crystal; symmetry; theory; remark; mixing energy relative to SrTiO3 and PbTiO3 in the Pm-3m structure [meV atom⁻¹]
O6PbSrTi2; No. 225; MACE-MPA-0 (machine-learned potential); doubtful: the cell and its end members may not have kept one structure; -11.32